Compound & System & Functional & Shortest bond length W-W [Å] & Longest bond length W-W [Å] \\
\hline
0.5 ML O(3-fold hollow)/W(110)-(2×1) & surface W atom (bonded to 14 W; 3.4 Å below the surface's top heavy atom; one of 16 alike) & r²SCAN+rVV10 & 2.72 & 3.17 \\